Calculated properties

Crystal; System; Functional; Remark; Result
Ti-for-Co substitution at the coincidence-site-lattice interface of CoSi₂(111) (Si-terminated) and TaN(0001) (WC-type, Ta-terminated); substituting for Co 1.1 Å from the interface plane, one solute atom per 0.86 nm², matched at 7:12 surface cells, rotated by 10.9°, TaN strained by -2.2% and -2.2%; DFT-r2SCAN; "not checked against measurements; an idealized interface, with no sites tried inside the TaN; the solute relaxes over 1 Å off that site"; segregation energy from its most stable form, off the lattice sites beside an empty Co site, in bulk CoSi2 (negative if bound) -0.48 eV
C1 (CaF2-type) CoSi₂ with Mo substituted on Co sites at the Σ11 (113)[11̄0] symmetric tilt grain boundary; one solute atom per 0.94 nm²; RPBE; not checked against measurements; segregation energy from its most stable form, off the lattice sites beside an empty Co site, in bulk CoSi2 (negative if bound) (most stable site) -1.51 eV